DFT results

Calculations on CaCu2Si (R-3m) with DFT-r2SCAN yield a length of lattice vector a of 4.084 angstrom, a unit-cell edge length c of 14.83 angstrom, a crystal density of 4.541 g/cm³ and an average nearest-neighbour interatomic distance of 2.509 angstrom.
Calculations on tetragonal RbCs3S2 (P-4m2) (at a pressure of 0.5 GPa) with DFT-r2SCAN yield a length of lattice vector a of 5.652 angstrom, a unit-cell edge length c of 7.991 angstrom, a crystal density of 3.567 g/cm³, an average nearest-neighbour interatomic distance of 3.451 angstrom, a d_min(Cs–first shell) of 3.432 angstrom and a longest Cs bond length in the first coordination shell of 3.490 angstrom.
Calculations on orthorhombic PdTeSe (Pmn21) with DFT-r2SCAN yield a length of lattice vector a of 4.040 angstrom, a b lattice parameter of 5.277 angstrom, a unit-cell edge length c of 6.563 angstrom, a crystal density of 7.431 g/cm³ and an average nearest-neighbour interatomic distance of 2.636 angstrom.
With DFT-r2SCAN, we obtain for trigonal barium metatantalate (P-31m) (+1.6% isotropic strain within the (0001) plane) a length of lattice vector a of 5.447 angstrom, a unit-cell edge length c of 5.578 angstrom, a crystal density of 6.896 g/cm³, an average nearest-neighbour interatomic distance of 2.085 angstrom, a d_min(Ta–first shell) of 2.003 angstrom and a longest Ta bond length in the first coordination shell of 2.003 angstrom. Measurements on unstrained BaTa2O6 (hexagonal, P6/mmm) find a density of 7.65 g/cm³ (experimental density).